First-principles data

| crystal | case | functional | remark | result |
|---|---|---|---|---|
| one Ne atom on free-standing monolayer 1H-MoSe2 with one Se vacancy in the upper face | - | r2SCAN+rVV10 | r2SCAN+rVV10 missed its lab check on the few such cases measured; bonds of the sheet break open; new bonds form within the sheet | energy of the penetration transition state with respect to the free gas 6.23 eV; diffusion barrier through the layer from the upper-side physisorption well 6.31 eV; energy barrier from the in-pore well to the highest point of the permeation path 3.97 eV |
| one H2S molecule on free-standing monolayer h-BN with a ten-atom hole (two fused rings) whose 8 rim atoms each carry one H | the relaxed defect's two sides differ, and one is called the upper | RPBE-D3(0) on r2SCAN+rVV10 geometries | r2SCAN+rVV10 missed its lab check on the few such cases measured; partly strain, at r2SCAN+rVV10's lattice constant; only a gas that has settled in a well meets a barrier | energy of the penetration transition state with respect to the free gas -0.010 eV |
| one H2 molecule on free-standing monolayer 1H-MoSe2 with a vacancy of one Mo and three of its Se neighbours (cut from the upper face) | - | rev-vdW-DF2 on r2SCAN+rVV10 geometries | r2SCAN+rVV10 missed its lab check on the few such cases measured; the defect has reconstructed, with an atom moved to another site; one such state, which may not be the lowest | energy of the dissociated, chemisorbed fragments relative to the free molecule -0.337 eV |
| single O2 molecule + free-standing graphene with a 6-atom, single-hexagon pore | - | r2SCAN+rVV10 | r2SCAN+rVV10 missed its lab check on the few such cases measured; one such state, which may not be the lowest | energy of the dissociated, chemisorbed fragments relative to the free molecule -8.92 eV |